Compound, System, Method, Remark, Average bond length d_avg in cation layer 1 from the surface (mean of both sides of the slab) [Å], Average bond length d_avg in cation layer 2 from the surface (mean of both sides of the slab) [Å], Average bond length d_avg in cation layer 3 from the surface (mean of both sides of the slab) [Å], Average bond length d_avg in cation layer 4 from the surface (mean of both sides of the slab) [Å]
T-phase (P42/nmc) ZrO₂ (100) film with 8 layers of metal ions and vacuum on both sides, "indexed on a 3.6 × 3.6 × 5.2 Å cell, with 1 × (O replaced by 2 F) on each face per 37 Å² cell", r²SCAN+rVV10, not checked against measurements; it may have no barrier to the lower form; only metastable, 2.083, 2.163, 2.147, 2.154